First-principles data

[r²SCAN] monoclinic Cs₄Mn₁₅S₂₁ (No. 12): bulk modulus B = 48 GPa
[r²SCAN+rVV10] PdAuBi3 (Pm): bulk modulus B = 66 GPa
[r²SCAN+rVV10] rhombohedral NaSr₂Hf₄Zn₁₂ (No. 160): bulk modulus B = 47 GPa
[r²SCAN] orthorhombic Li₂Ni₂B (No. 71): bulk modulus B = 87 GPa
[r²SCAN] tetragonal ZrGa₃ (No. 139): bulk modulus B = 109 GPa
[r²SCAN] NiPt3 (P-3m1): bulk modulus B = 244 GPa
[r²SCAN] triclinic Gd₄NiHf₂O₁₂ (No. 1): bulk modulus B = 179 GPa
[r²SCAN+D4] monoclinic TaSeS₂ (No. 11): bulk modulus B = 54 GPa
[r²SCAN] rutile SnO₂: bulk modulus B = 207 GPa [experiment: bulk modulus 205 GPa]
[r²SCAN] Ca4N2Cl (R-3m): bulk modulus B = 47 GPa
[r²SCAN+rVV10] trigonal CsTh₂As₃ (No. 164): bulk modulus B = 51 GPa
[r²SCAN] orthorhombic Cs₂Rh₄SiAs₃ (No. 38): bulk modulus B = 52 GPa
[r²SCAN] rhombohedral Nb₆Co₃NiSi₂ (No. 166): bulk modulus B = 201 GPa
[r²SCAN] rhombohedral Sc₂MgN (No. 166): bulk modulus B = 82 GPa
[r²SCAN+rVV10] orthorhombic Be₄TeSe₃ (No. 31): bulk modulus B = 75 GPa
[r²SCAN] tetragonal Pt₂ZnAl (No. 139): bulk modulus B = 205 GPa
[r²SCAN+rVV10] monoclinic Pt₂SbAs₃ (No. 4): bulk modulus B = 146 GPa
[r²SCAN] tetragonal Ti₄Re₃Pd (No. 123): bulk modulus B = 224 GPa
[r²SCAN+U] triclinic Al₃TaMo₄O₂₀ (No. 2): bulk modulus B = 45 GPa
[r²SCAN+rVV10] tetragonal In₃GaSe₄S₂ (No. 141): bulk modulus B = 53 GPa
[r²SCAN] hexagonal Ta₂Co₃Be (No. 194): bulk modulus B = 200 GPa
[r²SCAN+rVV10] rhombohedral Ca₂Be₂As₂S (No. 166): bulk modulus B = 72 GPa
[r²SCAN] tetragonal Cs₂ZnO₂ (No. 139): bulk modulus B = 26 GPa
[r²SCAN] monoclinic Zn₃Ge₅Re₄O₆N₁₀ (No. 8): bulk modulus B = 242 GPa